trigonal Ca3Cu2Zn2P4 (#164), (01-13) surface, outermost layer Zn, subsurface P
functional: DFT-r2SCAN
surface energy: 0.85 J/m2